Simulation summary

| compound | symmetry | theory | result |
|---|---|---|---|
| orthorhombic La2NbAg | #51 | r2SCAN | maximum on-site magnetic moment 0.40 μ_B; magnetisation μ0M 0.00 T; modulus of the electron spin polarization P(EF) 0.00 %; magnetic energy difference ΔE = E_other − EFM (lowest-energy other order) -4 meV per magnetic atom |
| triclinic Mg2V2(PO4)2(OH)F | #2 | r2SCAN+U | maximum on-site magnetic moment 2.21 μ_B; magnetisation μ0M 0.00 T; magnetic energy difference ΔE = E_other − EFM (lowest-energy other order) -79.3 meV per magnetic atom |